Computed values

low-density a-SiO2, reaction Si-O + H2O → Si-OH + H-O of one molecule with one Si-O bond, local geometry of one site selected for a low transition state: Si–O 1.63 Å, Si–O–Si 125°, 4 O nearest neighbours at the attacked Si, 2 Si at the leaving O; PBE0-D3(BJ) on r2SCAN+rVV10 geometries (remark: the glass is a bond-switching model); calculated supercell bandgap at the Γ point prior to insertion of the molecule 8.24 eV; calculated band gap E_g of the simulation cell (Γ point, pre-reactive complex) 7.83 eV; calculated E_g(Γ) at the transition state 7.89 eV; calculated band gap E_g of the simulation cell (Γ point, product) 8.29 eV
slab model of the orthorhombic Pca21 HfO2 (111) surface (free-standing, 5 cation layers), polar axis along c, 4 O per surface replaced by 2 F each, per 45 Å² cell; r2SCAN+rVV10 (remark: not checked against measurements); mean bond length of F bound to 1 cation (at the polarization's negative face) 1.88 Å; mean Bader charge of F bound to 1 cation (at the polarization's negative face) -0.65 e; average bond length of 2-fold coordinated F at the negative polar surface 2.11 Å; average net Bader charge of F with 2 cation neighbors at the P− surface -0.73 e; average bond length of 3-fold coordinated F at the negative polar surface 2.24 Å; average net Bader charge of F with 3 cation neighbors at the P− surface -0.78 e
δ-Ga, geometry optimized at the r²SCAN level; PBEsol + Boltzmann transport with a constant relaxation time (remark: the same calculation in r2SCAN missed its lab check on Hall coefficients for a constant mean free path; the mean Hall coefficient's sign depends on the scattering that is assumed); low-field Hall coefficient R_0 for H ∥ a at T = 295 K 0.543 ×10⁻¹⁰ m³/C; 295 K low-field ordinary Hall coefficient (B along c, electrons negative, holes positive) 1.41 ×10⁻¹⁰ m³/C; low-field ordinary Hall constant at 295 K, averaged over field directions (positive if hole-like) 0.832 ×10⁻¹⁰ m³/C
TaC (Fm-3m, cubic), Ru randomly substituted for Ta, mean over directions with stationary atoms, defect-to-lattice-site ratio 2.9:100, or 6% of the tantalum positions; r2SCAN + Kubo-Greenwood on PBEsol geometries (remark: not checked against measurements); ρ_res 48.4 μΩ-cm; residual electrical resistivity normalized by defect concentration 17 μΩ cm per % of sites
MeSH adsorbed on bare NiAl(110), coverage 1.08 × 10¹⁴ cm⁻², molecular state; r2SCAN+rVV10; deformation energy of the substrate 0.23 eV; E_def(adsorbate) 0.01 eV; adsorbate-surface interaction energy relative to the deformed fragments -1.01 eV; nonlocal correlation contribution to the adsorption energy (dispersion) -0.25 eV; adsorption-induced change in zero-point energy 0.05 eV; top harmonic vibrational wavenumber of the adsorbate 3139 cm⁻¹
neutral Cl atom interacting with a neutral Rh atom in vacuum, state: lowest found, energy reference: free atoms; scalar-relativistic r2SCAN (remark: not checked against measurements); interatomic potential energy U(r) at r = 0.25 Å 8190.5 eV; interatomic potential energy U(r) at r = 0.3 Å 5430.5 eV; interatomic potential energy U(r) at r = 0.35 Å 3771.3 eV; interatomic potential energy U(r) at r = 0.4 Å 2626.3 eV; interatomic potential energy U(r) at r = 0.45 Å 1878.3 eV; interatomic potential energy U(r) at r = 0.5 Å 1380.9 eV
reactant complex of the gas-phase abstraction Ni(dmap)2 + H → Ni(CH3N(CH3)CH2C(CH3)O)(dmap) + H2, doublet; dmap: 1-dimethylamino-2-propoxide; PW6B95-D3(BJ)//ωB97X-D3(BJ) (remark: not checked against measurements); relative enthalpy ΔH at 298 K (isolated reactants taken as zero) -82.7 kJ/mol
borophosphosilicate glass with three B and two P to 14 Si (modelled as Si28B6P4O75), over 5 cells of 113 atoms; PBE0-D3(BJ) on r2SCAN+rVV10 geometries (remark: the glass is a bond-switching model); calculated median Γ-point band gap including tail states 7.77 eV
reaction RhI4(g) + e⁻ → RhI3⁺(g, rearranged) + I⁻(g) + e⁻; r2SCAN-D4//ωB97X-D3(BJ) (remark: not checked against measurements; a ground state's spin is unsure); 0 K thermochemical threshold energy 7.64 eV
formation of the AlH⁺/NCO⁻ ion pair in electron collisions with free AlH(NCO) molecules; ωB97M-V//ωB97X-D3(BJ) (remark: not checked against measurements); 0 K thermochemical threshold energy 8.36 eV
aqueous conversion of [Ta(HPO4)(OH)4(H2O)]⁻ (octahedral, singlet, ligand bound by 1 phosphoryl O, protonated at phosphoryl O) to [Ta(HPO4)(OH)4]⁻ (octahedral, singlet, ligand bound by 2 phosphoryl O, protonated at phosphoryl O), balanced by liquid water; ligand, in any protonation state: phosphate; LC-ωPBE-D3(BJ)/SMD//B3LYP-D4 with no outer waters (remark: not checked against measurements); standard-state Gibbs free energy change (25 °C) -1.4 kJ/mol
amorphous InGaZnO_x (In/Ga/Zn molar ratio 3/1/2), O atom (bonded to 1 In and 3 Zn; 3.29 Å from the defect) at interstitial H (charge -1; as H on metal; nearest metals Ga at 1.6 Å, Zn at 2.1 Å, In at 3.1 Å, Zn at 3.2 Å and In at 3.3 Å); r²SCAN (remark: such values missed their lab check; a learned potential made the glass; usually not the lowest form at this charge; includes a lasting rearrangement of the glass); ¹⁷O QCC (C_Q) -1.39 MHz; quadrupolar asymmetry parameter η_Q 0.45
tetragonal (P42/nmc) HfO2 with In on 12.5% of the cation sites and Nb on 12.5% of the cation sites, stress-free, one quasi-random Hf24In4Nb4O64 cell; r²SCAN (remark: the same calculation in r2SCAN+rVV10 missed its lab check; the tetragonal cell is distorted, and is tetragonal only on average); orientationally averaged static dielectric constant, clamped cell 44.8; smallest principal component of the clamped static dielectric tensor 18.2; middle principal static relative permittivity at fixed strain 55.1; largest principal static relative permittivity ε^S 61.2
AlN, K_Al defect, energetically preferred configuration in each charge state; DD-r2SCAN (remark: not checked against measurements); relaxation volume in charge state -1 with the Fermi level at the valence band maximum 15.9 Å³; relaxation volume in charge state -1 with the Fermi level at the conduction band minimum 8.9 Å³; sensitivity of the defect formation energy to biaxial tensile strain in the (001) plane, charge state -1, electron chemical potential at the VBM -463 meV/%; strain derivative of the defect formation energy for uniaxial stress along [100] (tensile strain positive), charge state -1, E_F at the VBM, minimum over defect orientations -171 meV/%; strain coefficient of the formation energy (tension positive) for uniaxial loading along [100] with free lateral relaxation, most positive over orientations, charge -1, Fermi level at E_V -153 meV/%
reaction (Cp)* → CHCHCHCHCH* on Si-terminated CoSi2(111); harmonic transition-state theory on RPBE//rev-vdW-DF2; log10 of the forward rate constant in s⁻¹ at 200 °C 2.7; log10 of the forward rate constant in s⁻¹ at 300 °C 4.5; log10 of the forward rate constant in s⁻¹ at 400 °C 5.7; common logarithm of the rate constant of the back reaction in s⁻¹ at 300 °C 4.9
monoclinic (P21/c) ZrO2 with uncompensated vacancies on 3.12% of the O sites, stress-free, Zr32O62 cell; LDA (remark: not checked against measurements; the gap is narrow, which makes responses unsure); orientationally averaged static dielectric constant, clamped cell 20.2; one third of the trace of the optical dielectric tensor 6.19; smallest principal component of the clamped static dielectric tensor 16.4; middle principal static relative permittivity at fixed strain 21.3; largest principal static relative permittivity ε^S 23.1